NH3 binding to [Ru(NH3)2(H2O)4]²⁺ in water (giving [Ru(NH3)3(H2O)3]²⁺ + H2O) by r2SCAN-D4/SMD//B3LYP-D4 with no outer waters (remark: the same calculation in ωB97M-V/SMD missed its lab check; the method's mean absolute error on like measurements is 8.8 log units) => log10 of the association constant at 25 °C 9.3
gas-phase protolysis CuCl + HN(CH3)2 → Cu(N(CH3)2) + HCl by PW6B95-D3(BJ)//ωB97X-D3(BJ) (remark: the same calculation in ωB97M-V missed its lab check on transition metals' reaction enthalpies) => enthalpy of reaction at 298 K 148.2 kJ/mol
5-layer stack of BN in Ab Ba Ac Cb Bc stacking, atomic planes listed from the bottom, A/B/C for anions and a/b/c for cations by rev-vdW-DF2 with spin-orbit coupling (remark: not checked against measurements) => conduction band minimum at M relative to the top vacuum level -1.747 eV, share of the CBM partial charge density in layer 1 from the bottom 1 %, share of the CBM partial charge density in layer 2 from the bottom 6 %, share of the CBM partial charge density in layer 3 from the bottom 21 %, share of the CBM partial charge density in layer 4 from the bottom 46 %, share of the CBM partial charge density in layer 5 from the bottom 26 %
gaseous As(OEt), name: ethoxoarsenic by ωB97M-V//ωB97X-D3(BJ) => energy change of the cation on relaxation from the neutral geometry -0.32 eV, energy change of the anion on relaxation from the neutral geometry -0.12 eV
Si–O bond scission by the HF2⁻ ion in water for the SiH(OH)2–OSiH3 cluster model of hydrogen silsesquioxane (HSQ), with 3 extra explicit water molecules and 1 M etchant, via an associative route by ωB97M-V/SMD//B3LYP-D4 (remark: this method missed its lab check; the change with temperature is unreliable) => free energy of activation ΔG_act (80 °C, max. rise from reactants or any prior minimum) 46.9 kJ/mol, log10(k_Eyring/s⁻¹) per bond at 80 °C with 1 mol/L etchant 5.9
bare Ir(111) slab, C atom (bonded to 3 H and Al) of intact adsorbed AlMe2(OiPr), surface concentration Γ = 0.98 nm⁻² by RPBE ΔSCF on r2SCAN+rVV10 geometries (remark: its lab check passed, but had no case like this; partly dissociated, with a bond stretched by over 18%) => C 1s BE (vs. E_F, one-point calibration to experiment) 283.20 eV
Si–N bond cleavage by HF together with H3O⁺ in the silicon nitride cluster model Si(NH2)3-NHSiF3 in aqueous solution, associative reaction path, 1 M etchant as a preformed complex, 3 added explicit waters by LC-ωPBE-D3(BJ)/SMD//B3LYP-D4 (remark: this method missed its lab check; in ωB97M-V/SMD it lies below a neighboring minimum, so is no barrier from that side) => G(TS2, 2 H transfers) − G(separated reactants) at 25 °C -44.9 kJ/mol
Ruddlesden-Popper Sr2TiO4 with 1 La for Sr and 1 Al for Ti in 4 formula units, lowest arrangement found, stress-free, space group Pmm2, the ideal Ruddlesden-Popper cell's axes a ≤ b by LDA (remark: not checked against measurements; includes local shifts around the defects) => average polar displacement of Ti along a 0.000 Å, average polar displacement of Ti along b 0.000 Å, average polar displacement of Ti along c 0.008 Å, point-charge polarization with formal ionic charges 1.0 μC/cm2
an isolated pair of neutral Be and Ag atoms, lowest electronic state found, head-on collision, by centre-of-mass energy by scalar-relativistic PBE0 (remark: not checked against measurements) => classical turning point at 1000 eV 0.3603 Å, classical turning point at 3000 eV 0.2233 Å
reaction of Nb(CH3)3Cl2 with Si2H6 to form Nb(SiH3)(CH3)3Cl and SiH3Cl in the gas phase by ωB97X-D3(BJ) => reacting Nb-Cl bond length in reactant 1 2.32 Å, Mayer bond order of the reacting Nb-Cl bond in the first reactant 1.15, Hirshfeld charge of Nb in the first reactant 0.79 e, length of the Si-Si bond of the second reactant that undergoes reaction 2.33 Å, order of the reacting silicon-silicon bond in the second reactant from Mayer analysis 0.95, Hirshfeld stockholder charge on the Si atom where the second reactant reacts 0.2 e
bare Ru(0001), reaction [C4H9S]* + Ru(cymene)(chd) → [C4H9S]Ru(cymene)* + chd (Ru(cymene)(chd) = (1,3-cyclohexadiene)(p-cymene)ruthenium) at a full inhibitor layer of butanethiol (bound by BuSH → C4H9S* + ½ H2; 5.7 per nm²), 1.57 nm² cell, gas at 10 Pa by transition-state theory on optB88-vdW//r2SCAN+rVV10 (remark: not checked against measurements; from a constrained structure, not a true saddle; the final products' energy is unknown; with estimated vibrations) => log10(net TOF / s⁻¹) at 150 °C, without competing reactions -87.9, log10(net TOF / s⁻¹) at 250 °C, without competing reactions -71.7, log10(net TOF / s⁻¹) at 350 °C, without competing reactions -60.6
originally adsorbate-free Ge(100) with buckled dimer rows in p(2×2) order, with 6.3 H nm⁻² added by adsorption, reaction 1/2 H2(g) → H(surface), surface area of 1.28 nm² per cell by (RPA+rSE)@PBEsol//r2SCAN+rVV10 (remark: r2SCAN+rVV10 missed its lab check on metals) => coverage-averaged reaction energy, 0 → this coverage -0.60 eV
interstitial molecular O2 in amorphous In-Ga-Zn-O with In:Ga:Zn of 3:1:2, averaged over void-adjacent sites by r2SCAN (remark: a learned potential made the glass; not checked against measurements, and a related check on crystals missed) => effective electron correlation energy (U) 0.17 eV
bond scission of adsorbed SiI3OH that gives SiI3* and OH* on the Si-terminated (110) surface of Mo3Si by optB88-vdW//rev-vdW-DF2 (remark: not checked against measurements) => reaction energy at infinite separation of the adsorbed species 0.00 eV
reaction Ru(Me-amd)2* → Ru(CH3NC(CH3)NCH2)(Me-amd)* + H* on Ru/Si-terminated CsCl-type RuSi(110), Me-amd: N,N'-dimethylacetamidinate by r2SCAN+rVV10//rev-vdW-DF2 (remark: the same calculation in rev-vdW-DF2 missed its lab check; the barrier may be far too high, as the path may not begin at the reactant's lowest pose) => E_a from the adsorbed reactant 1.46 eV
4H-SiC (P63mc), Ti on Si's site next to interstitial C, 4H polytype, charge -2, Cs symmetry, local vibrational mode: the 2nd highest of 2, mainly a stretch of Si-C by HSE06 at r2SCAN's lattice => mode frequency (harmonic) 1052 cm⁻¹
bare W(110), reaction Hf(NMe2)4 → C8H23HfN4* + H* (by C-H scission; Hf(NMe2)4 = tetrakis(dimethylamido)hafnium) at a full inhibitor layer of chlorotrimethylsilane (bound by SiMe3Cl → SiC3H9* + Cl*; 2.0 per nm²), 1.48 nm² cell, gas at 10 Pa by transition-state theory on optB88-vdW//r2SCAN+rVV10 (remark: not checked against measurements; a product has no bond to the surface, and might desorb; the inhibitors move aside, over an unknown barrier; with estimated vibrations) => log10(k_rev/s⁻¹) at 250 °C 9.8
GaInO4Zn (R3m), Nb incorporated on the Zn sublattice (NbZn), ordered model, q = +3, n_def = 1×10²⁰ cm⁻³, without phonon-carrier scattering by HSE06 (partly with r2SCAN force constants) + T-matrix and Boltzmann transport (remark: the same calculation in r2SCAN missed its lab check on dopants that give free carriers; the defect's scattering is probably a little low; the real, disordered material conducts heat much less well) => average phonon-defect scattering rate at 0.5 THz 0.11 ns⁻¹, average phonon-defect scattering rate at 1 THz 2.1 ns⁻¹, average phonon-defect scattering rate at 1.5 THz 19 ns⁻¹, average phonon-defect scattering rate at 2 THz 190 ns⁻¹, average phonon-defect scattering rate at 3 THz 83 ns⁻¹, average phonon-defect scattering rate at 4 THz 86 ns⁻¹
Zn(OH)(H2O)2-OIn(OH)2(H2O) + HF2⁻ reaction in water (Zn-O cleavage, cluster model of In, Ga, Zn or Sn oxide, e.g. IGZO, ITO), 3 added explicit waters, c(etchant) = 1 mol/L, via initial addition of the new group to the metal by r2SCAN-D4/SMD//B3LYP-D4 (remark: this method missed its lab check; includes the metal's uptake of water; the metal may hold too few waters; forms with a further bridge, which can be much lower, were left out) => relative Gibbs energy of the post-reaction complex (25 °C, separated reactants as zero) -17.4 kJ/mol
polar orthorhombic ZrO2 (space group 29) with cation-site Ca at 6.25% and compensating O vacancies on 3.12% of the O sublattice, fully relaxed, one Zr30Ca2O62 special quasirandom structure (SQS), single-domain, x_1 along the long axis and x_3 along P, with P referenced to fluorite by PBEsol (remark: not checked against measurements; the polar phase is strongly distorted) => piezoelectric stress constant e33 0.24 C/m2, piezoelectric stress constant e31 1.17 C/m2, piezoelectric stress constant e32 -0.88 C/m2, piezoelectric stress constant e15 0.20 C/m2, piezoelectric stress constant e24 0.89 C/m2
a 5-atom Mn cluster on Cu(111), lowest form found, unreacted with the surface by r2SCAN+rVV10 (remark: this method missed its lab check) => energy gain per atom on clustering of isolated adatoms (positive if clustering is favourable) 0.21 eV, E_detach (one atom to an isolated adatom) 0.42 eV, cohesive energy per atom of the adsorbed cluster, including its bonding to the surface, vs. free atoms (positive = bound) 2.91 eV, fragmentation energy into adsorbed clusters of 3 and 2 atoms 0.67 eV
In2O3 in the amorphous phase, In atom (bonded to 6 O at 2.05 to 2.31 Å), defect-free, melt-quenched sample 4 by HSE06 on r2SCAN geometries (remark: such values missed their lab check, which had only other elements; a learned potential made the glass) => ¹¹⁵In quadrupolar coupling constant C_Q -180 MHz
H2O2 adsorbed on the clean, buckled-dimer Si(100)-p(2×2) surface, coverage 0.85 per nm², reacted: split into 2 × OH (on Si), 1 O-O bond opened by HSE06-D3//r2SCAN+rVV10 (remark: the same calculation in r2SCAN+rVV10 missed its lab check; other products may be lower) => reactive adsorption energy from the gas (negative if exothermic) -6.77 eV
Al2O3 on Ge(001), Al atom (bonded to 4 O at 1.70 to 1.87 Å; 1.9 Å into the amorphous Al2O3 from the interface) in a stack by PBEsol ΔSCF on HSE06 geometries (remark: atoms' shifts narrowly missed their lab check; one small model of the interface; the frozen core made Al's shifts 12% off in test molecules) => Al 2p BE shift (reference: mean peak position inside the amorphous Al2O3 film) 0.16 eV, initial-state Al 2p CLS (vs. a-Al2O3 interior average) 0.42 eV, core-hole screening contribution to the Al 2p shift with respect to the average line in the interior of the amorphous Al2O3 -0.26 eV
α-Al2O3 (R-3c), Br incorporated on the O sublattice (BrO), ground-state configuration in each charge state by DD-r2SCAN (remark: not checked against measurements) => P_min (q = +1, E_F at VBM), lowest principal value of the elastic dipole tensor P_ij (P > 0 for expansion) 17.2 eV, elastic dipole tensor, middle principal component, q = +1, E_F at VBM, positive if the defect expands the lattice 25.1 eV, highest elastic dipole principal value for the defect with charge +1, Fermi level at the top of the valence band (expansion positive) 40.3 eV
single Cu adatom on bare α-quartz SiO2(0001), closed by siloxane bridges by r2SCAN+rVV10 => shortest adatom–O bond length at the global-minimum site 2.19 Å, vertical distance above the outermost atom of the clean surface, at the minimum-energy site 1.99 Å, atoms-in-molecules (AIM) charge at the lowest-energy site 0.03 e, size of the adatom's Hirshfeld spin moment at its lowest-energy binding site 0.85 μ_B
Al3Sc (Pm-3m), freestanding 3.07 nm thick membrane with (111) surface orientation, made, slab of 13 atomic layers, ordered H adlayer (3.5 atoms/nm²) on the top surface, 300 K, transport along [10-1] by PBEsol on rescaled r2SCAN geometries (remark: not checked against measurements) => G_ball/W (ΔE_F = -0.2 eV) 15.8 G₀/nm, G_ball/W (ΔE_F = -0.1 eV) 14.3 G₀/nm, G_ball/W (ΔE_F = +0.1 eV) 15.3 G₀/nm, G_ball/W (ΔE_F = +0.2 eV) 14.9 G₀/nm
isolated system of one neutral argon atom and one neutral calcium atom, lowest-lying state found, measured from the free-atom dissociation limit by scalar-relativistic ωB97M-V (remark: not checked against measurements) => interatomic potential at 3 Å 0.260 eV, interatomic potential at 3.25 Å 0.152 eV, interatomic potential at 3.5 Å 0.081 eV, interatomic potential at 3.75 Å 0.036 eV, interatomic potential at 4 Å 0.010 eV
a-HfO2 (6.7 OH/nm²), reaction Hf(NMe2)4 → HfC8H24N4(H)* (in which the surface's O-H bond parts, with what it took from the surface in brackets; Hf(NMe2)4 = tetrakis(dimethylamido)hafnium) at a full inhibitor layer of butylphosphonic acid (bound by BuPO3H2 + OH* → PC4H10O3* + H2O; 3.3 per nm²), A = 1.19 nm² per cell by HSE06-D3(BJ)//r2SCAN+rVV10 (remark: not checked against measurements; a product has no bond to the surface, and might desorb; one patch of a glass that a learned potential made) => reaction energy with the products still adsorbed, referenced to the separated reactants 0.26 eV
isolated system of one neutral chlorine atom and one neutral ruthenium atom, lowest-lying state found, measured from the free-atom dissociation limit by scalar-relativistic PBE0 (remark: not checked against measurements) => interatomic potential at 0.25 Å 8042.0 eV, interatomic potential at 0.3 Å 5319.4 eV, interatomic potential at 0.35 Å 3702.1 eV, interatomic potential at 0.4 Å 2583.0 eV, interatomic potential at 0.45 Å 1844.4 eV, interatomic potential at 0.5 Å 1355.3 eV
free-standing (100) film of 6 cation layers cut from body-centred tetragonal (P42/mnm) GaN, Miller indices referred to a 5.5 × 5.5 × 3.2 Å cell, 2×1 surface cell, 2 HF adsorbed per 35 Å² cell on each surface by r2SCAN+rVV10 (remark: not checked against measurements) => specific surface energy (mean of both faces, relative to the crystal and free HF at 0 K) -0.63 J m⁻², total energy referenced to the bulk P63mc wurtzite crystal and isolated HF molecules (T = 0 K) 12.5 meV per cation, energy of the crystal that it was cut from relative to the bulk wurtzite (P63mc) phase 125.9 meV per cation, mean HF uptake energy per molecule, relative to the adsorbate-free film (negative if downhill) -2.302 eV
carbon-doped oxide (SiCOH) with two CH3 for every three Si (amorphous Si27C18O45H54 model), reaction Si-O + HBr → Si-Br + H-O of one molecule with one Si-O bond, at one 1.64 Å bond picked for a low product, with the attacked Si bonded to 3 O and 1 C, and the leaving O to 2 Si at an angle of 134° to the bond, with the molecule beside it, before it reacts by r2SCAN+rVV10 (remark: the glass is a bond-switching model) => d(Si–O) between the attacked and leaving atoms 1.65 Å, interatomic distance from the attacked Si center to the Br of the reacting molecule 4.13 Å, Br–H distance (Br from the molecule, H the transferred atom) 1.45 Å, r(leaving O···transferred H) 1.87 Å